First-principles data

Compound  Space group  Case  Functional  Remark  Result
BaPt<sub>5</sub>  P6/mmm  substitutional silver on the platinum site (6-fold site), Ag doping level: 6.67%  r2SCAN meta-GGA  doubtful: the average over energy may be far from the value at the Fermi level itself, and can even change the other way  density of states within about 0.4 eV of the Fermi level 0.638 states/eV per atom
C<sub>2</sub>Hf<sub>3</sub>N<sub>2</sub>Zr  Pmm2  neutral hafnium vacancy (site 3 of 3), 32-atom supercell  r2SCAN meta-GGA  -  density of states within about 0.4 eV of the Fermi level 0.147 states/eV per atom
MoS<sub>3</sub>SeTi  P3m1  neutral molybdenum-on-selenium antisite defect (next to 3 Mo), 36-atom supercell  GFN1-xTB (tight binding)  doubtful: it relaxed to a cell whose proportions differ from the given one's by over 8%  density of states within about 0.4 eV of the Fermi level 0.506 states/eV per atom
GeH<sub>2</sub>SnV<sub>2</sub>  Pmm2  -  MS2  -  density of states within about 0.4 eV of the Fermi level 0.514 states/eV per atom
CGe<sub>3</sub>Si<sub>6</sub>  Cm  -  DFT (PBEsol)  -  density of states within about 0.4 eV of the Fermi level 0.055 states/eV per atom
AlCTaTi  P6<sub>3</sub>mc  -  rev-vdW-DF2  -  density of states within about 0.4 eV of the Fermi level 0.348 states/eV per atom
PtTe  R-3m  -  r2SCAN+rVV10  -  density of states within about 0.4 eV of the Fermi level 0.443 states/eV per atom
TiReSi  P31m  Mo substituting for Re, 1 in 9  r2SCAN meta-GGA  -  density of states within about 0.4 eV of the Fermi level 0.318 states/eV per atom
Pd3In2PCl  R3m  N substituting for P, 1 in 4  DFT-LDA  -  density of states within about 0.4 eV of the Fermi level 0.411 states/eV per atom
AsMoP  Cm  -  r2SCAN meta-GGA  -  density of states within about 0.4 eV of the Fermi level 0.293 states/eV per atom
S<sub>8</sub>Sn<sub>3</sub>W  R-3m  neutral hydrogen at an interstitial site, 24-atom supercell  PW91  -  density of states within about 0.4 eV of the Fermi level 0.238 states/eV per atom
C<sub>3</sub>Hf<sub>5</sub>N<sub>3</sub>Zr  Cm  -  DFT (PBE)  -  density of states within about 0.4 eV of the Fermi level 0.243 states/eV per atom; energy of mixing from ZrHf5N6 and ZrHf5C6 in the C2/m structure -59.77 meV/atom
S<sub>3</sub>TaTeW  P3m1  neutral interstitial sulfur, 24-atom supercell  rev-vdW-DF2  -  density of states within about 0.4 eV of the Fermi level 0.557 states/eV per atom
GePb  F-43m  -  RPBE  -  density of states within about 0.4 eV of the Fermi level 0.218 states/eV per atom
ZrGa3  I4/mmm  -  RPBE  -  density of states within about 0.4 eV of the Fermi level 0.311 states/eV per atom
ThCr2Si2-type As<sub>2</sub>BaPd<sub>2</sub>  -  neutral arsenic vacancy, 25-atom supercell  r2SCAN meta-GGA  doubtful: the average over energy may be far from the value at the Fermi level itself, and can even change the other way  density of states within about 0.4 eV of the Fermi level 0.456 states/eV per atom
CSi<sub>3</sub>  R3m  substitutional phosphorus on the silicon site (next to 1 C), 1 out of 21  GFN1-xTB (tight binding)  -  density of states within about 0.4 eV of the Fermi level 0.150 states/eV per atom
half-Heusler MgAuSn  F-43m  neutral Mg vacancy, 24-atom cell  r2SCAN+rVV10  doubtful  density of states within about 0.4 eV of the Fermi level 0.361 states/eV per atom
CaLi<sub>2</sub>  I4<sub>1</sub>/amd  substitutional lanthanum on the calcium site, 1 out of 8  DFT (PBEsol)  -  density of states within about 0.4 eV of the Fermi level 0.818 states/eV per atom
CsHg2  Fd-3m  Sn substituting for Hg, 25% Sn  revPBE  doubtful  density of states within about 0.4 eV of the Fermi level 0.508 states/eV per atom
ZrSnSe4  P2/m  -  r2SCAN meta-GGA  -  density of states within about 0.4 eV of the Fermi level 0.177 states/eV per atom
In<sub>4</sub>NiO<sub>8</sub>Zn  F-43m  -  DFT (PBE)  -  density of states within about 0.4 eV of the Fermi level 0.220 states/eV per atom; spin polarisation near the Fermi level -97.76 %; largest spin moment on one atom 1.516 μB
NZr  I4/mmm  substitutional molybdenum on the zirconium site, 1-in-16 doping, with -0.75% equibiaxial strain parallel to (001)  DFT (PBE)  -  density of states within about 0.4 eV of the Fermi level 0.331 states/eV per atom
MoTe2  P21/m  -  DFT-LDA  -  density of states within about 0.4 eV of the Fermi level 0.355 states/eV per atom